compound  symmetry  system  functional  density of states within about 0.4 eV of the Fermi level [states/eV per atom]
SrMo6PS7  R-3  far pair  r²SCAN  0.468
LaPt4Al3  R-3m  Sn substituting for Al (8-fold site), 1 in 21  optB86b-vdW  0.308